orthorhombic C<sub>5</sub>H<sub>7</sub>BrO<sub>2</sub> (P2<sub>1</sub>2<sub>1</sub>2<sub>1</sub>) was studied in r2SCAN+rVV10, where its energy spacing of the two uppermost valence bands equals 0.00 eV.
Within r2SCAN meta-GGA, rhombohedral K2LiAlF6 (R-3m) is found to have an effective mass of conduction electrons within the a–b plane of 0.57 mₑ and an electron effective mass along the c axis of 0.58 mₑ.
rhombohedral Na4 Pa1 Pu3 S8 (R-3m) was studied in r2SCAN meta-GGA, where its N(E<sub>F</sub>) with SOC equals 0.64 per eV per atom.
Within r2SCAN meta-GGA, Ca4LaMg5 (P4/mmm) is found to have a worst-axis ρ<sub>0λ</sub> of 22.9 ×10⁻¹⁶ Ω m² and a spin polarization of the current of -5 %.
Within r2SCAN meta-GGA, 119Sn Mössbauer spectroscopy of tetragonal Bi1 Mg5 Sn4 (P4/mmm) is found to have an average isomer shift relative to CaSnO<sub>3</sub> or SnO<sub>2</sub> of 2.48 mm/s.
triclinic C<sub>8</sub>H<sub>10</sub>Br<sub>3</sub>Cu<sub>2</sub>NO<sub>2</sub> (P-1) was studied in r2SCAN+rVV10, where its per-atom electron population of the occupied C(2p) states equals 2.5, its normalized first moment of the occupied C 2p projected density of states about the VBM equals -7.22 eV, its per-atom electron population of the occupied O(2p) states equals 4.3, its normalized first moment of the occupied O 2p projected density of states about the VBM equals -6.03 eV, its per-atom electron population of the occupied Br(4p) states equals 5.6 and its normalized first moment of the occupied Br 4p projected density of states about the VBM equals -3.55 eV.
orthorhombic Pd3 Rh1 V2 (Pmm2) was studied in r2SCAN meta-GGA (remark: metallic, and in good metals electrons carry most of the heat), where its Pugh ratio (K/G) equals 2.47, its v<sub>l</sub> equals 5.37 km/s, its speed of sound (transverse waves) equals 2.75 km/s, its Debye sound velocity v<sub>D</sub> equals 3.09 km/s, its T<sub>D</sub> equals 380 K and its minimum lattice thermal conductivity equals 1.0 W/m·K.
KSn3As3 (Pnma) was studied in r2SCAN+rVV10, where its shortest Sn–As bond length equals 2.59 Å and its shortest K–As bond length equals 3.34 Å.
Within r2SCAN meta-GGA, orthorhombic Cd3 O4 Tl1 (Pmn2<sub>1</sub>) is found to have a worst-axis ρ<sub>0λ</sub> of 43.2 ×10⁻¹⁶ Ω m².
monoclinic Cl6 Nb1 Rb1 (C2/c) was studied in r2SCAN+rVV10, where its hole effective mass m<sub>h</sub>* at 19° to the [101] axis equals 4.6 mₑ, its hole effective mass m<sub>h</sub>* at 18° to the [10−1] axis equals 7.4 mₑ and its hole effective mass along the b axis equals 8.9 mₑ.
Within HSE06 hybrid DFT, monoclinic Cl7 K1 Sn3 (C2/m) is found to have a calculated energy gap of 3.1 eV.
hexagonal Ge2 In3 Rh1 Sc3 (P-62m) was studied in r2SCAN meta-GGA, where its ε<sub>1</sub> at 633 nm equals 12 and its ε″(633 nm) equals 19.